Simulation summary

LAK on r2SCAN geometries predicts that an O atom (neighbours Ga at 1.89 Å (which has 4 O), In at 2.14 Å (5 O), In at 2.15 Å (5 O); 2.33 Å from the defect) at an O vacancy with one H 3.7 Å away (charge -1; as H on metal; the missing O was bonded to 1 In, 1 Ga and 1 Zn; the metals nearest to the vacant site are In at 2.2 Å, In at 2.6 Å, Ga at 3.3 Å, Zn at 3.6 Å and Ga at 3.8 Å) in amorphous In-Ga-Zn oxide (In:Ga:Zn = 2:1:1) (remark: such values missed their lab check; a learned potential made the glass; it may ionize in a larger cell; metals trap two of the electrons, and in HSE06 such forms are almost never as stable as charge +1; includes a lasting rearrangement of the glass) has a ¹⁷O QCC (C_Q) of 5.60 MHz and an asymmetry parameter of the nuclear quadrupole interaction of 0.49.